Simulation summary

TcAs4 [Cc] was studied in hybrid DFT (HSE06), where its energy given off on taking up O2 equals 3.93 eV per molecule and its mass that the first step takes up as O2 equals 6.0 %.
Ag4MnO3S [Pm] was studied in r2SCAN+rVV10, where its largest atomic moment equals 2.42 μB, its magnetisation equals 0.00 T and its lead of parallel spins over the best other order equals -105 meV per magnetic atom.
Within r2SCAN+U+rVV10, Zn2MnSnO6 [No. 7] is found to have a magnetic moment of 0.00 μB/atom.
Within DFT (r2SCAN), the (001) surface plane of CsK2LiGe2Si2 [No. 62] is found to have a surface energy of 0.24 J/m2.